Calculated properties

near-interface Si vacancy in Si3N4/Si(001), 3.8 Å into the Si from interface 2, at a site bonded to 4 Si by HISS (remark: one site in one model; a nearby site is lower; a lower state of another sort isn't counted; includes a wider rearrangement of the stack; not converged with the cell's size; the same calculation in HSE06 missed its lab check) → effective correlation energy U (charge +1) 0.42 eV
self-trapped holes (peroxide, charge state +2) in amorphous In-Zn-O (In:Zn = 2:1), on atoms within a few Å of an O site at the top of the valence band, originally bonded to Zn at 1.89 Å, In at 2.05 Å, Zn at 2.10 Å, In at 2.19 Å by HSE06 (relaxed in HSE06) (remark: a learned potential made the glass; not checked against measurements, and a related check on crystals missed; one site in one model; includes a lasting rearrangement of the glass) → effective correlation energy U -0.69 eV
H_i near the a-ZrO2/a-Al2O3 interface, amorphous Al2O3 layer, 0.6 Å away from interface 1, bonded to 1 oxygen when the charge is +1, and to 1 aluminum and 1 zirconium when it is -1 by r²SCAN (remark: one site in one model; the H stays a proton, with its electrons on the stack's own atoms; the same calculation in HSE06 missed its lab check) → effective correlation energy U (charge 0) -1.62 eV
N on O's site in amorphous In-Zn oxide (In:Zn = 1:1), at an O site originally bonded to In at 2.08 Å, In at 2.12 Å, In at 2.15 Å by HSE06 (relaxed in HSE06) (remark: a learned potential made the glass; not checked against measurements, and a related check on crystals missed; one site in one model; may include the glass's own relaxation; includes a lasting rearrangement of the glass) → effective correlation energy U 1.07 eV
N on O's site in amorphous Ga-Zn oxide (Ga:Zn = 1:2), at an O site originally bonded to Ga at 1.82 Å, Zn at 1.92 Å, Zn at 1.99 Å by HSE06 (relaxed in HSE06) (remark: a learned potential made the glass; not checked against measurements, and a related check on crystals missed; one site in one model) → effective correlation energy U 1.03 eV
an interstitial O2 molecule in amorphous In-Ga-Zn oxide (In:Ga:Zn = 5:1:6), at a site beside a void where it rests at charge 0 as a triplet O2 molecule, with O bonded to no metal, and O bonded to In at 2.60 Å by HSE06 (remark: a learned potential made the glass; not checked against measurements, and a related check on crystals missed; one site in one model) → effective correlation energy U 0.47 eV
interstitial O in amorphous In-Ga-Zn oxide (In:Ga:Zn = 4:1:1), at a site where it rests at charge 0 as a peroxide ion, with O bonded to Zn at 2.04 Å, In at 2.20 Å, In at 2.46 Å, and O bonded to In at 2.10 Å, In at 2.35 Å by DD-PBE0 (remark: a learned potential made the glass; not checked against measurements, and a related check on crystals missed; a single hole may be bound too weakly; one site in one model) → effective correlation energy U -0.92 eV
defect of charge +2 consisting of holes self-trapped as a peroxide in an amorphous oxide of indium, gallium and zinc in the atomic ratio 4:2:3, on atoms up to a few Å from a valence-band-edge O atom initially bound to Zn at 1.93 and 2.02 Å and to In at 2.06 Å by r²SCAN (remark: a learned potential made the glass; not checked against measurements, and a related check on crystals missed; a single hole may be bound too weakly; one site in one model; the holes would rather be in the valence band) → effective correlation energy U 0.19 eV